DFT results

With HISS, we obtain for HfZrTi2S8 [C2/m] (remark: doubtful) a mean electron effective mass of 0.63 electron masses.